| Formula | Symmetry | Functional | Result | experiment |
|---|---|---|---|---|
| MgIrZn | Pnma | DFT (r2SCAN) | mass density 10.47 g/cc; E$_{compound}$ − E$_{competing}$ phases 56 meV/atom; energy of cohesion 3.76 eV/atom; total DOS at the Fermi energy 0.26 per eV per atom | - |
| Sc$_{3}$PS$_{2}$Br$_{2}$ | Immm | r2SCAN+rVV10 | mass density 3.46 g/cc; E$_{compound}$ − E$_{competing}$ phases 25 meV/atom; energy of cohesion 5.15 eV/atom | - |
| LaMg$_{4}$Pt$_{2}$ | P4$_{2}$/mnm | DFT (PBE) | mass density 6.94 g/cc; E$_{compound}$ − E$_{competing}$ phases 17 meV/atom; energy of cohesion 3.75 eV/atom; total DOS at the Fermi energy 0.55 per eV per atom | - |
| TiTa2MoP4 | Pmm2 | r2SCAN+rVV10 | mass density 8.63 g/cc; E$_{compound}$ − E$_{competing}$ phases 33 meV/atom; energy of cohesion 6.23 eV/atom; total DOS at the Fermi energy 0.12 per eV per atom | - |
| Mn3Fe4Co | P4/nmm | DFT (r2SCAN) | mass density 7.39 g/cc; energy of cohesion 4.18 eV/atom; total DOS at the Fermi energy 0.54 per eV per atom | - |
| Th$_{4}$Pa$_{3}$Ru$_{3}$ | Pnma | DFT (r2SCAN) | mass density 12.46 g/cc; E$_{compound}$ − E$_{competing}$ phases 29 meV/atom; energy of cohesion 6.55 eV/atom; total DOS at the Fermi energy 1.16 per eV per atom | - |
| FeO(OH) | Pca21 | DFT (r2SCAN) | mass density 4.67 g/cc; E$_{compound}$ − E$_{competing}$ phases 110 meV/atom; energy of cohesion 4.51 eV/atom | FeO(OH) (goethite (α), Pnma): density 4.27 g/cm³ |
| Sr2Mn2O5 | Pbam | DFT (r2SCAN) | mass density 5.41 g/cc; E$_{compound}$ − E$_{competing}$ phases -34 meV/atom; energy of cohesion 5.33 eV/atom | - |
| CsFeRuAs2 | Pmma | DFT (r2SCAN) | mass density 6.01 g/cc; E$_{compound}$ − E$_{competing}$ phases 3 meV/atom; energy of cohesion 3.92 eV/atom; total DOS at the Fermi energy 0.33 per eV per atom | - |
| SiH$_{2}$Se | Cm | r2SCAN+D4 | mass density 2.38 g/cc; E$_{compound}$ − E$_{competing}$ phases 17 meV/atom | - |
| CdPtCl4 | P-42c | DFT (r2SCAN) | mass density 4.69 g/cc; E$_{compound}$ − E$_{competing}$ phases 67 meV/atom; energy of cohesion 2.90 eV/atom | - |
| Sc4Ti4V3Ir5 | P-43m | DFT (PBE) | mass density 9.51 g/cc; E$_{compound}$ − E$_{competing}$ phases 113 meV/atom; energy of cohesion 6.23 eV/atom; total DOS at the Fermi energy 0.77 per eV per atom | - |